DFT results

I2 Nb1 Se1, freestanding sheet, biaxial strain ε∥ = -1.2% by PBE -> electron affinity 4.6 eV
Al1 As1 B1 N1 (space group R3m, rhombohedral), -2.25% (101̄0) biaxial strain by PET-OMat-S (machine-learned potential) -> volume 12 Å³/atom
C1 Ta2 (space group P3̄m1, trigonal), at the lattice parameters of CV₂ by MACE-MPA-0 (machine-learned potential) (remark: without LO-TO splitting) -> highest zone-center phonon frequency 885 cm-1
Fe1 Li1 P1 (space group P4/nmm, tetragonal), [110] axis strained uniaxially by +3% by PBEsol (remark: doubtful) -> lattice constant c 5.808 Å; vs expt.: unstrained Fe1 Li1 P1 (anti-PbFCl structure, P4/nmm): a = 3.692, c = 6.031 Å